DFT results

With rev-vdW-DF2, we obtain for hexagonal BN (uniaxial ε_[1$\bar{1}$00] = +1.6%, ε$_⊥$ = 0) a mean distance to the nearest neighbour of 1.457 Å, a shortest distance from B to its first shell of neighbours of 1.457 Å and a longest distance from B to its first shell of neighbours of 1.468 Å.
Calculations on Sn3Ge2SiN8 (C2/m) (+1% uniaxial strain along [001]) with GGA-PBEsol yield a calculated smallest direct gap of 1.012 eV.
With GGA-PBEsol, we obtain for In$_4$AlAs$_5$ (Cm) (-3% [010] uniaxial strain) a calculated band gap of 0.00 eV.
With r²SCAN, we obtain for GaLu$_3$O$_6$ (R3) a mean electron mass of 0.38 m_e.
Calculations on BaPbNb$_2$O$_6$ (P4/mmm) (P4/mmm chemical order, 33% hetero-pairs) with SevenNet-0 (machine-learned potential) yield a volume of 14.1 Å³/atom.
With HSE06@PBE, we obtain for YGaAlN$_3$ (P2$_1$) (uniaxial ε_[010] = +2.4%, ε$_⊥$ = 0) a calculated band gap of 3.94 eV.
With PET-MAD-S 1.6 (machine-learned potential), we obtain for Ga$_2$Al$_2$NP$_3$ (Cm) a volume of 17.5 Å³/atom.
With WC, we obtain for a 2D sheet of InGaS$_2$ a calculated smallest direct gap of 1.793 eV.